We ran DFT-PBEsol on Rh lattice sites left vacant at random in orthorhombic RhSi (space group #62) (concentration 6% on the rhodium sublattice, 3.0 per 100 sites overall) and found that its typical Rh–Rh nearest-neighbor distance is 2.85 Å, its typical nearest-neighbor distance from Rh to Si is 2.40 Å and its typical Si–Si nearest-neighbor distance is 2.64 Å.